Ba$_{2}$F$_{2}$O$_{2}$ (C2/m, no. 12)
functional: r2SCAN+rVV10
remark: or more
maximum eigenvalue of the hole effective-mass tensor: 50 m_0

BeMgTe$_{2}$ (I$\bar{4}$2d, no. 122)
functional: DFT (r2SCAN)
maximum eigenvalue of the hole effective-mass tensor: 0.69 m_0
splitting between the top two valence bands at the VBM: 0.05 eV
minimum VB1–VB2 splitting over states near the VBM: 0.00 eV
energy separation between the VBM and the opposite-spin valence band edge: 0.00 eV

Sr16Rh8Ta7SbO48 (I4/m)
functional: DFT (r2SCAN)
maximum eigenvalue of the hole effective-mass tensor: 3.27 m_0
splitting between the top two valence bands at the VBM: 0.00 eV
minimum VB1–VB2 splitting over states near the VBM: 0.00 eV
energy separation between the VBM and the opposite-spin valence band edge: 0.00 eV

ordered Sn$_{0.5}$Ge$_{0.5}$S (Pmc2$_{1}$, no. 26)
functional: DFT (r2SCAN)
maximum eigenvalue of the hole effective-mass tensor: 1.10 m_0
splitting between the top two valence bands at the VBM: 0.42 eV
minimum VB1–VB2 splitting over states near the VBM: 0.25 eV
energy separation between the VBM and the opposite-spin valence band edge: 0.00 eV

Ba$_{3}$In$_{2}$O$_{6}$ (I4/mmm, no. 139)
functional: DFT (r2SCAN)
remark: or more
maximum eigenvalue of the hole effective-mass tensor: 50 m_0

MgP$_{2}$Sn (I$\bar{4}$2d, no. 122)
functional: DFT (r2SCAN)
maximum eigenvalue of the hole effective-mass tensor: 0.66 m_0
splitting between the top two valence bands at the VBM: 0.09 eV
minimum VB1–VB2 splitting over states near the VBM: 0.01 eV
energy separation between the VBM and the opposite-spin valence band edge: 0.00 eV

Al$_{4}$C$_{4}$Ge (P6$_{3}$mc, no. 186)
functional: DFT (r2SCAN)
maximum eigenvalue of the hole effective-mass tensor: 18 m_0
splitting between the top two valence bands at the VBM: 0.00 eV
minimum VB1–VB2 splitting over states near the VBM: 0.00 eV
energy separation between the VBM and the opposite-spin valence band edge: 0.00 eV

CsCuSe (Pmma)
functional: DFT (r2SCAN)
maximum eigenvalue of the hole effective-mass tensor: 8.12 m_0
splitting between the top two valence bands at the VBM: 0.04 eV
minimum VB1–VB2 splitting over states near the VBM: 0.00 eV
energy separation between the VBM and the opposite-spin valence band edge: 0.00 eV